DFT results

Compound, Symmetry, Method, Remark, Result
Er2Pt, Pnma, DFT (r2SCAN), -, real permittivity ε′ at 633 nm 2.9; imaginary relative permittivity (2nk) at 633 nm 18
Sr5MgGa2, I4/mcm, DFT (r2SCAN), -, average volume per atom 38.5 Å³/atom
RbKCa2As2, P4mm, r2SCAN+rVV10, -, energy spacing of the two uppermost valence bands 0.08 eV
WMoRhPt, Pmmm, DFT (r2SCAN), -, reflectivity for light of wavelength 450 nm 61 %; reflectivity for light of wavelength 550 nm 63 %; reflectivity for light of wavelength 633 nm 63 %; reflectivity for light of wavelength 650 nm 63 %
K2PO3F, Pnma, DFT (r2SCAN), -, average Bader charge of K 0.89 e; average Bader charge of P 3.84 e; average Bader charge of O -1.58 e; average Bader charge of F -0.86 e
Bi2ScAlO6, P21/c, DFT (r2SCAN), -, formation energy from the elements -2.38 eV per atom
MgAg2Zn2, P4/mbm, DFT (r2SCAN), -, perceptual lightness L* 89; color coordinate a* -1; b* value -2; chroma C* 2
Hf3Fe5P4, Pm, DFT (r2SCAN), -, maximum sphere-projected spin moment 2.83 μB
VOF, Pnma, r2SCAN+U shifted to the HSE06 gap, -, long-wavelength refractive index 2.01; high-frequency dielectric constant 4.03; n(589 nm) 2.06; long-wavelength Δn 0.166; Δn at 589 nm 0.191; Vd 24
LaIr2GaGe, P4/nmm, DFT (r2SCAN), -, number of 4p electrons per germanium atom in filled states 2.8; centre of gravity of the occupied Ge 4p states with respect to the Fermi energy -4.15 eV
ordered CrAs0.5P0.5, Pmmn, DFT (r2SCAN), "metallic, and in good metals electrons carry most of the heat", ratio of bulk modulus to shear modulus 1.60; longitudinal sound velocity 5.89 km/s; vt 3.44 km/s; average speed of sound 3.81 km/s; Debye temperature TD 455 K; theoretical minimum κL 1.1 W/mK
NaMnZrS3, Cmcm, DFT (r2SCAN), -, site-projected magnetic moment of Mn 3.68 μB; site-projected magnetic moment of Zr -0.23 μB
Ba2Pd2Ag, C2/c, DFT (r2SCAN), -, average QTAIM atomic volume of Ba 27.2 Å³; average QTAIM atomic volume of Pd 26.2 Å³; average QTAIM atomic volume of Ag 27.1 Å³
NaScV2O7, C2, r2SCAN + spin-orbit coupling, -, energy separation of the spin-split valence bands 0.00 meV; conduction-band spin splitting Δc 12 meV
Na3BiCl6, R-3, r2SCAN+rVV10, -, distance between the nearest bismuth and chlorine atoms 2.71 Å; distance between the nearest sodium and chlorine atoms 2.72 Å
Ni2(SO4)3, C2/c, hybrid DFT (HSE06), -, largest magnitude of the magnetisation integrated over one Ni-centred atomic sphere 1.78 μB; largest magnitude of the magnetisation integrated over one O-centred atomic sphere 0.34 μB
WMoSe3S, P3m1, r2SCAN+rVV10, -, in-plane (ab) electron effective mass 0.41 m_e
Cs2RbGa9, I-4m2, hybrid DFT (HSE06), -, calculated energy gap 0.53 eV
Hf2Ti2C3, C2/m, DFT (r2SCAN), "metallic, and in good metals electrons carry most of the heat", electronic thermal conductivity κe at room temperature estimated using the Wiedemann-Franz law 36 W/mK; ratio of bulk modulus to shear modulus 1.29; longitudinal sound velocity 6.67 km/s; vt 4.11 km/s; average speed of sound 4.54 km/s; Debye temperature TD 574 K; theoretical minimum κL 1.5 W/mK
K2AgClF6, P-1, DFT (r2SCAN), -, n-type DOS effective mass 4.7 m_e; conduction band effective density of states Nc at room temperature 2.6e+20 per cm³; gap to the next-higher conduction band 2.87 eV; hole effective mass 7.1 m_e; hole DOS mass mdh 13 m_e; effective DOS Nv (T = 300 K) 1.2e+21 per cm³
TiVO4, Cm, r2SCAN+U, -, effective DOS Nv (T = 300 K) 2.8e+20 per cm³; energy separation to the next valence band of the same spin 1.47 eV; E_VBM − E_VBM(opposite spin) 1.56 eV
Zr3NiRh2Ga3, P-62m, DFT (r2SCAN), -, bulk modulus 160 GPa
BaSm2PtO5, P4/mbm, DFT (r2SCAN), -, number of 5p electrons per barium atom in filled states 5.9; occupied Ba 5p band center relative to the valence band maximum -11.98 eV; number of 5d electrons per samarium atom in filled states 1.3; occupied Sm 5d band center relative to the valence band maximum -3.38 eV; number of 5d electrons per platinum atom in filled states 8.3; occupied Pt 5d band center relative to the valence band maximum -2.54 eV
Na2Li3CoO4, Pnnm, r2SCAN+U, -, stiffness coefficient c44 41.0 GPa; stiffness coefficient c55 58.8 GPa; stiffness coefficient c66 44.9 GPa